KCO2 (space group C2/m) by DFT-r2SCAN -> mean distance from the K site to its 6 nearest neighbours 2.778 Å
Bi1 K2 Sb1 Te4 (space group C2/m) by DFT-PBEsol -> mean distance from the K site to its 6 nearest neighbours 3.500 Å